Computed values

2H-SnS2 (P-3m1) (+3% (0001) biaxial strain) was studied in PBEsol+D3, where its theoretical direct band gap equals 0.842 eV. As measured, unstrained SnS2 (CdI2 type (C6), P-3m1) has a smallest direct gap of 2.88 eV (direct transition, optical absorption).
Within HSE06, AgTlS (Pnma) is found to have a theoretical direct band gap of 1.092 eV.
Within PBE, MgGeO2 (P4mm) (3 GPa) is found to have a theoretical direct band gap of 1.889 eV.
Within r2SCAN+rVV10, Cs2SiSe3 (C2/m) is found to have a theoretical direct band gap of 2.619 eV.
Within PBE0@PBE, Na2HfMoO6 (R3) is found to have a theoretical direct band gap of 4.341 eV.
zinc-blende GaP (F-43m) was studied in PBEsol0, where its theoretical direct band gap equals 3.454 eV. As measured, it has a smallest direct gap of 2.78 eV (298 K, at zone centre).
4H-SiC (P63mc) was studied in GW (G0W0 from PBEsol), where its theoretical direct band gap equals 4.267 eV. In experiments on SiC (3C, F-43m), the smallest direct gap is 6.0 eV (298 K).
Within LDA, Sr2TiSnO6 (P4/mmm) (at 4 GPa) is found to have a theoretical direct band gap of 3.163 eV.
Within PBE0@PBE, a freestanding sheet of PbSnO2 is found to have a theoretical direct band gap of 4.125 eV.
Al2PAs (R3m) was studied in PBE+D3(BJ), where its theoretical direct band gap equals 2.230 eV.
gamma-MgH2 (biaxially strained by +2% in the (001) plane, cell otherwise fixed) was studied in vdW-DF-cx, where its theoretical direct band gap equals 3.857 eV.
Within PBE, cubic perovskite YAlO3 (15 GPa) is found to have a theoretical direct band gap of 3.514 eV.